Calculated properties

Within DFT (PBE), Pb3Mg3S2Se4 in P4mm is found to have a formation energy per atom of -0.8 eV per atom.